crystal, symmetry, system, functional, result
CaRuPdSi2, I-4m2, 99Ru Mössbauer parameters, DFT-r2SCAN, Ru isomer shift δ (vs. Ru metal) -0.37 mm/s; Ru Mössbauer quadrupole coupling constant e²qQ -0.18 mm/s; V_zz(Ru) -2.36 ×10²¹ V/m²; Ru-site field-gradient asymmetry parameter 0.00
CaRuB4, Cmmm, -, DFT-r2SCAN, electronic density of states at the Fermi level N(E_F) 0.30 per eV per atom
K2Ag2CaCl6, C2/m, -, r2SCAN+rVV10, E(VB) − E(VB−1) 0.06 eV
Ag2CdSiTeSe3, Cm, -, r2SCAN+rVV10, band gap pressure coefficient 54.2 meV/GPa; computed ∂E_g/∂(ln V) -2.56 eV; computed change in the smallest direct energy gap per unit volumetric strain -2.44 eV; K 47.3 GPa
InCrF6, R-3, -, r2SCAN+U, V_zz(In) -1.17 ×10²¹ V/m²; In-site field-gradient asymmetry parameter 0.00; absolute value of eQV_zz/h at the indium nucleus 21.9 MHz; highest pure quadrupole resonance frequency of indium 3.64 MHz; V_zz(Cr) -0.28 ×10²¹ V/m²; Cr-site field-gradient asymmetry parameter 0.00
Hf2VPt, P4/mmm, -, DFT-r2SCAN, ⟨ε_2^inter⟩ (800–2500 nm) 27
ordered Ba0.625Ca0.375, P4/mmm, -, DFT-r2SCAN, heat of formation 0.01 eV per atom
Ca7HfN6, Ibam, -, DFT-r2SCAN, bulk modulus B 85 GPa